First-principles data

With HSE06 on r2SCAN geometries, we obtain for an In atom (bonded to 6 O; 3.94 Å from the defect) at interstitial H (charge -1; as H on metal; nearest metals Ga at 1.6 Å, Zn at 1.8 Å, Zn at 2.9 Å, Ga at 3.1 Å and Zn at 3.5 Å) in a-InGaZnO$_4$ (remark: such values missed their lab check, which had only other elements; a learned potential made the glass; usually not the lowest form at this charge; includes a lasting rearrangement of the glass) a ¹¹⁵In quadrupole coupling C_Q (eQV_zz/h) of -220 MHz.